{"formula": "w-AlN", "case": "complex of an Y dopant on an Al site and a N self-interstitial (Y_Al–N_i), charge 0, spin 1/2, about Cs symmetry, nucleus: Al with 4 N at 1.90 to 1.92 Å, 2.96 Å from the atom with the most spin", "xc": "PBEsol on HSE06 geometries", "remark": "the isotropic part lacks core polarization", "isotropic ²⁷Al hyperfine coupling a [MHz]": -2.72, "axial ²⁷Al hyperfine coupling b (A∥ = a + 2b) [MHz]": 0.39}
{"formula": "theta-Al2O3", "sg": "C2/m", "case": "N on O's site next to a vacancy of Al, charge +1, spin 1/2, on the Al site with 4 O at a mean 1.77 Å and the O site with 3 Al at a mean 1.83 Å, about C1 symmetry, nucleus: Al with 6 O at 1.83 to 2.07 Å, 3.12 Å from the atom with the most spin", "xc": "PBEsol on HSE06 geometries", "remark": "the isotropic part lacks core polarization", "isotropic ²⁷Al hyperfine coupling a [MHz]": 23.8, "axial ²⁷Al hyperfine coupling b (A∥ = a + 2b) [MHz]": 2.74}